Formula, Case, Functional, Remark, Result
reaction AlH3(N(CH3)3)* → AlH2(N(CH3)3)* + H* on Al/Ni-terminated NiAl(110) precovered with 2.1 PF3 per nm², slab cell with a surface area of 0.94 nm², RPBE//rev-vdW-DF2, -, "activation barrier from the adsorbed reactant 0.14 eV; energy of the transition state relative to the gas-phase reactant -0.83 eV; energy of the transition state less that on the clean surface, both relative to the gas 0.12 eV"
elementary step RhCl(CO)2* → RhCl(CO)* + CO* on Rh(111) at an Zn precoverage of 15.9 nm⁻², slab cell with a surface area of 1.01 nm², r2SCAN+rVV10//rev-vdW-DF2, the same calculation in rev-vdW-DF2 missed its lab check on clean surfaces' barriers; it may split as it lands; the slab's lower magnetic state isn't used, activation barrier from the adsorbed reactant 0.88 eV
"CHCC* → CCC* + H*, Al/Cu-terminated θ-CuAl2(101)", -, rev-vdW-DF2, this method missed its lab check; the surface itself rearranges, activation barrier from the adsorbed reactant 1.65 eV
CH3CH(CH3)OH* → CH3C(CH3)OH* + H* on Ru(0001) already carrying 2.9 × 10¹⁴ CH2CHCH2/cm², slab cell with a surface area of 1.02 nm², rev-vdW-DF2, this method missed its lab check on clean surfaces' barriers, activation barrier from the adsorbed reactant 0.96 eV
cyclo[CH(SiI3)CHCHCHCH]* → Cp(ads) + SiI3* on the Co/Si-terminated (110) surface of CoSi2, -, rev-vdW-DF2, this method missed its lab check, activation barrier from the adsorbed reactant 0.85 eV; energy of the transition state relative to the gas-phase reactant -0.91 eV
HCl* dissociation to Cl* + H* on Si-terminated Mo3Si(110) at a preadsorbed O density of 11.8 nm⁻², slab cell with a surface area of 1.35 nm², RPBE//rev-vdW-DF2, the surface itself rearranges; an adsorbed state may be short-lived; the layer has a lower arrangement that the search missed, activation barrier from the adsorbed reactant 0.64 eV
decomposition of surface-bound Al(CH2CHCH2)(CH3)2 to surface-bound Al(CH2CHCH2)(CH3) and CH3 on aluminum-terminated Ni2Al3(10-11), -, optB88-vdW//rev-vdW-DF2, the same calculation in rev-vdW-DF2 missed its lab check, activation barrier from the adsorbed reactant 0.38 eV; energy of the transition state relative to the gas-phase reactant -1.90 eV
the reaction Al(CH3)* → Al* + CH3* on Al/Cu-terminated η2-CuAl(001) (axes b < c < a), -, rev-vdW-DF2, this method missed its lab check, activation barrier from the adsorbed reactant 0.39 eV
the reaction Si3H8* → SiH3SiHSiH3* + H* on Ni-terminated δ-Ni2Si(100) (axes b < a < c) precovered with 5.7 Cl per nm², 1.05 nm² cell, rev-vdW-DF2, this method missed its lab check on clean surfaces' barriers; an adsorbed state may be short-lived; it may split as it lands, activation barrier from the adsorbed reactant 0.26 eV
elementary step MoO2Br2* → MoOBr2* + O* on the Si termination of tetragonal MoSi2(112) at 7.3 nm⁻² H precoverage, slab cell with a surface area of 1.24 nm², RPBE//rev-vdW-DF2, "the surface itself rearranges; the layer rearranges into a higher form than its reference, and a lower one may exist", "activation barrier from the adsorbed reactant 0.62 eV; energy of the transition state relative to the gas-phase reactant -0.25 eV; energy of the transition state less that on the clean surface, both relative to the gas 0.79 eV"
reaction Ni(dmap)2* → Ni(CH3N(CH3)CHCH(CH3)O)(dmap)* + H* on Ni/Si-terminated NiSi(111) precovered with 3.9 I per nm², "1.54 nm² cell, dmap: 1-dimethylamino-2-propoxide", rev-vdW-DF2, "this method missed its lab check on clean surfaces' barriers; the barrier may be far too high, as the path may not begin at the reactant's lowest pose; the layer rearranges into a higher form than its reference, and a lower one may exist", activation barrier from the adsorbed reactant 2.30 eV
elementary step CH2C(O)CHCC* → CHC(O)CHCC* + H* at the Al/Ru-terminated (110) surface of RuAl, -, optB88-vdW//rev-vdW-DF2, the same calculation in rev-vdW-DF2 missed its lab check, activation barrier from the adsorbed reactant 0.87 eV
the reaction Ir(Me-amd)(CO)2* → Ir(CH3NC(CH3)NCH2)(CO)2* + H* on Ir(111) precovered with 23.6 B per nm², "1.61 nm² cell, Me-amd: N,N'-dimethylacetamidinate", optB88-vdW//rev-vdW-DF2, "the same calculation in rev-vdW-DF2 missed its lab check on clean surfaces' barriers; the surface itself rearranges; the layer rearranges into a higher form than its reference, and a lower one may exist; the search may have missed a lower arrangement of the layer; the barrier may be too low, as DFT didn't follow the whole path", activation barrier from the adsorbed reactant 0.90 eV; reverse activation barrier from the separately adsorbed products 3.19 eV; energy of the transition state relative to the gas-phase reactant -2.25 eV
MoO2I2* → MoOI2* + O* on Mo(110) already carrying 3.6 × 10¹⁴ C2H5/cm², slab cell with a surface area of 1.12 nm², optB88-vdW//rev-vdW-DF2, "the same calculation in rev-vdW-DF2 missed its lab check on clean surfaces' barriers; the layer rearranges into a higher form than its reference, and a lower one may exist", "activation barrier from the adsorbed reactant 0.67 eV; energy of the transition state relative to the gas-phase reactant -4.60 eV; energy of the transition state less that on the clean surface, both relative to the gas 1.15 eV"
reaction SiH3N(CH3)2* → N(CH3)2* + SiH3* on Si-terminated PtSi(011) (axes b < a < c) precovered with 3.8 CH3 per nm², slab cell with a surface area of 1.58 nm², rev-vdW-DF2, this method missed its lab check on clean surfaces' barriers, "activation barrier from the adsorbed reactant 0.38 eV; energy of the transition state less that on the clean surface, both relative to the gas 0.27 eV"